{"compound": "Cd4S3Se", "space_group": "Pmn21", "system": "Ga substituting for Cd (Ga_{Cd}) (site 1 of 3), sublattice concentration 1/16", "method": "PET-MAD-S 1.6 (machine-learned potential)", "substitution energy [eV]": 0.31}
{"compound": "Zn2GeSiAs4", "space_group": "I-42m", "system": "Ga substituting for Si (Ga_{Si}), sublattice concentration 1/4", "method": "DFT-LDA", "remark": "doubtful: it includes the strain energy of another functional's geometry", "substitution energy [eV]": -0.24}
{"compound": "TiMo3Se8", "space_group": "Pmm2", "system": "Sb substituting for Se (Sb_{Se}) (site 3 of 4), sublattice concentration 1/16", "method": "rVV10", "substitution energy [eV]": 1.77}
{"compound": "ScZrGa4", "space_group": "F-43m", "system": "Ti substituting for Zr (Ti_{Zr}), sublattice concentration 1/4", "method": "SevenNet-0 (machine-learned potential)", "substitution energy [eV]": 0.57}